| Formula | Case | Theory | Remark | Result |
|---|---|---|---|---|
| RuAl(001)/PbTiO3(001)/RuAl(001) capacitor (P4mm film, Ru-terminated electrodes) under short-circuit boundary conditions | 16 cation planes thick, ending in TiO2 below and PbO above, CsCl-type RuAl strained to fit the film, abrupt single-domain model, at the bottom electrode | LDA on r²SCAN+rVV10 geometries | the same calculation in r2SCAN+rVV10 missed its lab check; the electrode is strained by up to 8.0%; carriers spilled into the film in r2SCAN+rVV10, so barriers and fields reflect a pinned band edge, not the interface; includes any change in the interface's bonding | Φ_n(P away from electrode) − Φ_n(P toward electrode) 0.78 eV |
| short-circuited RuAl(110)/Hf0.5Zr0.5O2(001)/RuAl(110) capacitor with a ferroelectric Pca2_1 film | 8 cation planes thick, ordered alloy, CsCl-type RuAl strained to fit the film, abrupt single-domain model, polarization counted from cubic fluorite, with 1/2 O added for each outermost cation at its top interface, at the top electrode | r²SCAN+rVV10 | this method missed its lab check; includes any change in the interface's bonding | Φ_n(P away from electrode) − Φ_n(P toward electrode) 0.02 eV; effective screening length λ_eff 0.001 Å |
| shorted FeCAP made of (001)-oriented Pca21 HfO2 and (0001)-oriented, tungsten-terminated WN electrodes | MFM stack with abrupt interfaces, single-domain FE of 8 cation layers, NiAs-type WN strained to the FE lattice, P counted from nonpolar cubic fluorite | r²SCAN+rVV10 | this method missed its lab check; the electrode is strained by up to 6.7%; includes any change in the interface's bonding | Φ_n(P away from electrode) − Φ_n(P toward electrode) -0.51 eV; effective screening length λ_eff -0.037 Å |
| shorted FeCAP made of (001)-oriented Pca21 Hf0.5Zr0.5O2 and (111)-oriented, titanium-terminated TiN electrodes | 8 cation planes thick, ordered alloy, rock-salt TiN strained to fit the film, abrupt single-domain model, polarization counted from cubic fluorite, with 1/2 O added for each outermost cation at its top interface, at the bottom electrode | r²SCAN+rVV10 | this method missed its lab check; electrons in the film probably pin an interface's barrier; includes any change in the interface's bonding | Φ_n(P away from electrode) − Φ_n(P toward electrode) 0.48 eV |
| tetragonal (P4mm) PbTiO3(001) sandwiched between short-circuited Cr(001) electrodes | 16 cation planes thick, ending in TiO2 below and PbO above, bcc Cr strained to fit the film, abrupt single-domain model, at the bottom electrode | LDA on r²SCAN+rVV10 geometries | the same calculation in r2SCAN+rVV10 missed its lab check; carriers spilled into the film in r2SCAN+rVV10, so barriers and fields reflect a pinned band edge, not the interface; sensitive to the k-mesh; includes any change in the interface's bonding | Φ_n(P away from electrode) − Φ_n(P toward electrode) 0.43 eV |
| Pd(111)/wz-Zn0.67Mg0.33O(0001)/Pd(111) heterostructure under short-circuit conditions | 8 cation layers thick, ordered alloy with minority cations in zigzag chains, fcc Pd strained to match the film, abrupt interfaces, single domain | PBEsol with a finer k-mesh on r²SCAN+rVV10 geometries | the same calculation in r2SCAN+rVV10 missed its lab check; sensitive to spin; includes any change in the interface's bonding | Φ_n(P away from electrode) − Φ_n(P toward electrode) -0.21 eV |
| zero-bias junction of w-Al0.67Sc0.33N(0001) with Ti-terminated TiN(111) on both sides | 8 cation planes thick, ordered alloy with zigzag chains of the rarer cation, rock-salt TiN strained to fit the film, abrupt single-domain model, with Sc in place of all the outermost cations at its top interface, at the bottom electrode | LDA on r²SCAN+rVV10 geometries | the same calculation in r2SCAN+rVV10 missed its lab check; the electrode is strained by up to 5.6%; carriers spilled into the film in r2SCAN+rVV10, so barriers and fields reflect a pinned band edge, not the interface; includes any change in the interface's bonding | Φ_n(P away from electrode) − Φ_n(P toward electrode) -1.20 eV |
| MFM capacitor at V = 0 (film: Pca21 ZrO2 (111), both electrodes: Ru (0001)) | 6 cation planes thick, hcp Ru strained to fit the film, abrupt single-domain model, polarization counted from cubic fluorite, with 1/2 H added for each outermost cation at its top interface, at the top electrode | RPBE on r²SCAN+rVV10 geometries | the same calculation in r2SCAN+rVV10 missed its lab check; includes any change in the interface's bonding | Φ_n(P away from electrode) − Φ_n(P toward electrode) -0.01 eV |